Simulation summary

## Ni2B (space group I4/mcm), at 8 GPa
r2SCAN+SOC results
electronic DOS in a window of about ±0.2 eV centered on the Fermi energy: 0.566 states/eV per atom

## ordered Al<sub>0.5</sub>Ga<sub>0.5</sub>P (space group P-4m2, #115), m/n superlattice, m = 2, n = 2
r²SCAN results
V/N: 20.4 Å³ per atom